{"compound": "Ti4Ir2Co", "space_group": "R-3m", "method": "HSE", "remark": "doubtful: it includes the strain energy of another functional's geometry", "formation energy [eV/atom]": -0.75}
{"compound": "ScHfTaO6", "space_group": "P4_2nm, No. 102", "method": "HSE", "formation energy [eV/atom]": -3.42}
{"compound": "SrRh2", "space_group": "P63/mmc", "method": "GGA-PBEsol", "formation energy [eV/atom]": -0.20}
{"compound": "MgAlFe2Ni4C2", "space_group": "I4/mmm, No. 139", "method": "r²SCAN", "remark": "doubtful: a missing or small moment may come from starting with too little spin, or none", "formation energy [eV/atom]": -0.05}
{"compound": "HfNbSe3Te", "space_group": "Pm, No. 6", "method": "revTPSS", "remark": "doubtful: it includes the strain energy of another functional's geometry", "formation energy [eV/atom]": -0.97}
{"compound": "TaTe5", "space_group": "Cmcm, No. 63", "method": "HSE06+D3(BJ)", "remark": "doubtful: it includes the strain energy of another functional's geometry", "formation energy [eV/atom]": -0.16}
{"compound": "Fe2Ge", "space_group": "I4/mmm", "method": "r²SCAN", "formation energy [eV/atom]": 0.02}
{"compound": "Mg13Mn", "space_group": "C2/m, No. 12", "method": "r²SCAN", "remark": "not the ground state", "formation energy [eV/atom]": 0.03}
{"compound": "HfVS2Se2", "space_group": "Cm, No. 8", "method": "HSE06+D3(BJ)", "remark": "doubtful: it includes the strain energy of another functional's geometry", "formation energy [eV/atom]": -1.28}
{"compound": "GaB3N3P", "space_group": "P3m1, No. 156", "method": "r²SCAN", "formation energy [eV/atom]": -0.41}
{"compound": "In5AlAs2P2Sb2", "space_group": "Pm, No. 6", "method": "GGA-PBEsol", "formation energy [eV/atom]": -0.15}
{"compound": "ThSe", "space_group": "Pm-3m, No. 221", "method": "r²SCAN", "formation energy [eV/atom]": -1.57}
{"compound": "TaAu5", "space_group": "C2/m, No. 12", "method": "PET-MAD-S 1.6 (machine-learned potential)", "formation energy [eV/atom]": 0.00}
{"compound": "In4P2AsSb", "space_group": "Amm2, No. 38", "method": "SevenNet-l3i5 (machine-learned potential)", "formation energy [eV/atom]": -0.19}
{"compound": "Fe4GaSn2Ge", "space_group": "I4mm, No. 107", "method": "r²SCAN", "formation energy [eV/atom]": 0.46}
{"compound": "AuInTe2", "space_group": "I-42m, No. 121", "method": "HSE", "formation energy [eV/atom]": -0.35}